Simulation summary

Formula  Symmetry  Theory  Calculated band gap E_g [eV]
hexagonal Ti3NbAl3  P63/m  DFT (r2SCAN)  0.00